Formula, Space group, System, Method, Remark, Result
amorphous InGaZnO_x (In/Ga/Zn molar ratio 1/3/6), -, "O atom (bonded to 2 In and 2 Zn; 3.31 Å from the defect) at an O vacancy (charge +2; the missing O was bonded to 2 Ga and 1 Zn; nearest metals Ga at 1.8 Å, Zn at 1.9 Å, Ga at 2.7 Å, In at 3.1 Å and Zn at 3.1 Å)", DFT-r2SCAN, "not checked against measurements; a learned potential made the glass; without the cell's charged background, about 0.2 eV higher per unit of positive charge; with the core hole its sign may differ", "O 1s BE shift (initial state only) vs. mean O BE of the defect-free film -0.50 eV; ΔE_B(O 1s, initial state) with respect to the same site in the defect-free cell -0.14 eV"
C, "Fd-3m, no. 227", "pair made of substitutional magnesium and substitutional magnesium, charge -2, atom: Mg with 9 C at 1.82 to 2.11 Å and 1 Mg at 2.12 Å, part of the defect", r2SCAN ΔSCF, "such values missed their lab check, which had only other elements; one k-point can split like atoms by about 0.3 eV; the frozen core may make Mg's shifts 10 to 20% too large", "Mg 2p BE shift referenced to the magnesium-on-carbon defect with charge -2 2.79 eV; initial-state component of the Mg 2p XPS chemical shift, referenced to magnesium substituting for carbon in the -2 charge state 2.71 eV; final-state relaxation contribution to the Mg 2p BE shift (reference: Mg on the C sublattice at charge -2) 0.08 eV"
PH3 adsorbed on Co(0001) bearing a monolayer H overlayer in fcc hollows, -, "not dissociated, surface concentration 1.19E14 cm-2", RPBE, not checked against measurements, "electronic adsorption energy ΔE_ads, exothermic negative 0.23 eV"
amorphous In-Ga-Zn oxide (In:Ga:Zn = 2:1:3), -, "Zn atom (with a share of the trapped electrons; neighbours O at 2.00, 2.02 and 2.03 Å; nearest metal In at 2.58 Å; 2.36 Å from the defect) at interstitial H (charge -1; as a hydroxyl; nearest metals Zn at 2.4 Å, Ga at 2.4 Å, Zn at 2.4 Å, Zn at 2.7 Å and Ga at 3.1 Å)", DFT-r2SCAN, "not checked against measurements; a learned potential made the glass; it may ionize in a larger cell; metals trap two of the electrons, and in HSE06 such forms are almost never as stable as charge +1; without the cell's charged background, about 0.2 eV higher per unit of positive charge; with the core hole its sign may differ", "Zn 1s BE shift (initial state only) vs. mean Zn BE of the defect-free film 0.66 eV; ΔE_B(Zn 1s, initial state) with respect to the same site in the defect-free cell 0.74 eV"
amorphous In-Ga-O with In:Ga = 2:1, -, "O atom (bonded to 3 In and 1 Ga; 2.67 Å from the defect) at an O vacancy (charge 0; the missing O was bonded to 4 In; nearest metals In at 1.8 Å, In at 1.9 Å, In at 2.4 Å, In at 2.5 Å and Ga at 3.5 Å)", DFT-r2SCAN, such values missed their lab check; a learned potential made the glass, C_Q(¹⁷O) 2.21 MHz; electric field gradient asymmetry parameter 0.81
Na2Si2O5 (amorphous), -, "reaction Na-O + H2 → Na-H + H-O of one molecule with one Na-O bond, for cleavage of one typical Na–O bond of length 2.24 Å, Na center bound to 5 O, departing O bound to 1 Si and 3 Na, angles at O of 86°, 116° and 120° to the bond", PBE0-D3(BJ) on r2SCAN+rVV10 geometries, a learned potential made the glass, calculated E_LUMO − E_HOMO at Γ for the starting cell without the molecule 6.20 eV; calculated Γ–Γ gap of the periodic cell at the reactant-complex geometry 5.86 eV
the reaction TiCl4* → TiCl3* + Cl* on Al-terminated Al3Ti(110) precovered with 7.1 CH3 per nm², -, 1.4 nm² cell, harmonic transition-state theory on RPBE//rev-vdW-DF2, "the layer has a lower arrangement that the search missed; the surface itself rearranges; the layer rearranges into a higher form than its reference, and a lower one may exist; the search may have missed a lower arrangement of the layer; the layer is metastable; getting through the layer probably has a higher barrier; only an estimate, as no saddle converged; may be too fast, as any rise to the separated fragments isn't counted; the reactant is unbound in this method, so this means little", log10 of the forward rate coefficient in s⁻¹ at 200 °C -15.7; log10 of the forward rate coefficient in s⁻¹ at 300 °C -11.1; log10 of the forward rate coefficient in s⁻¹ at 400 °C -7.9
16-formula-unit anatase TiO2 cell containing 1 substitutional In_Ti and 1 interstitial Li_i, -, "most stable configuration found, stress-free, Pm symmetry", HSE06 on r2SCAN+rVV10 geometries, not checked against measurements; functionals give different space groups, calculated band-gap energy 3.59 eV